DFT results

Crystal  Space group  System  Method  Remark  Result
MgO  Fm-3m, no. 225  V(Mg)–Ga(Mg) complex, charge +2, spin 3/2, about C2v symmetry, nucleus: O with 6 Mg at 2.08 to 2.14 Å, 2.95 Å from the atom with the most spin, mean of 4 alike  r²SCAN on HSE06 geometries  in a test radical the isotropic part was over 25% off the all-electron value  isotropic ¹⁷O hyperfine coupling a -1.00 MHz; axial ¹⁷O hyperfine coupling b (A∥ = a + 2b) -1.74 MHz
the reaction HCOOH* → HCOO* + H* on Rh(111) precovered with 1.9 acac per nm²  -  1.57 nm² cell, acac: acetylacetonate  r²SCAN+rVV10//rev-vdW-DF2  not checked against measurements; the slab's lower magnetic state isn't used  reaction energy (each species adsorbed separately) -0.70 eV
uncovered (110) surface of SnO2 with the rutile structure  -  ordered monolayer of the sulfonic acid C12H26O3S (R-SO3H → RSO3* + H*, R = dodecyl, H* on a surface anion), 2-molecule cell, 4.66 molecules/nm²  rev-vdW-DF2  this kind of calculation missed its lab check; sensitive to the slab's thickness; not every molecule is bonded to the surface  monolayer thickness (from the uncoated surface's top atom to the molecules', not counting H) 14.9 Å
antiparallel bilayer of GaSe-type AlSe on SnS2 in AbC BaaB stacking  -  sites labeled bottom to top, uppercase for anions and lowercase for cations, strained to the same lattice parameter  HSE06-D3(BJ) on r²SCAN+rVV10 geometries  not checked against measurements  electrostatic potential step (vacuum above minus below) 35.1 mV
OH-terminated α-Al2O3(0001) with 15.3 bridging OH nm⁻²  -  band of the O-H stretch of hydrogen-bonded OH bonded to two Al and Ru (the higher in wavenumber of 2 such; one mode per cell) at the reacting site after the step O-H* + RuCp2 → O-Ru(C5H5)* + CpH, 1.4 nm² supercell  r²SCAN+rVV10  not checked against measurements; the product may have lower forms  infrared intensity (per cell, field normal to the surface) 6.6 km/mol
C2H6 adsorbed on Al-terminated NiAl(100)  -  -  RPBE//rev-vdW-DF2  the same calculation in rev-vdW-DF2 missed its lab check  adsorption energy (negative if bound) 0.08 eV; formation energy (against CH4(g) and H2(g)) 0.91 eV
amorphous InGaZnO_x (In/Ga/Zn molar ratio 1/3/2)  -  Ga atom (neighbours O at 1.81, 1.82 and 1.86 Å; H at 1.67 Å; nearest metal Zn at 2.85 Å; 1.67 Å from the defect) at an O vacancy holding one H (charge +1; as H on metal; the missing O was bonded to 2 Ga and 1 Zn; nearest metals Ga at 1.8 Å, Ga at 1.9 Å, Zn at 2.2 Å, Ga at 2.9 Å and Zn at 3.4 Å)  DFT (r2SCAN)  such values missed their lab check; a learned potential made the glass; the sign means little, as η is near 1  quadrupole coupling C_Q of ⁷¹Ga 12.5 MHz; field-gradient asymmetry η 0.96
In-Ga-O in the amorphous phase (In:Ga at. ratio 3:1)  -  In atom (bonded to 5 O at 2.05 to 2.22 Å), pristine, quenched model 8  DFT (r2SCAN)  such values missed their lab check, which had only other elements; a learned potential made the glass  quadrupole coupling C_Q of ¹¹⁵In -201 MHz; field-gradient asymmetry η 0.57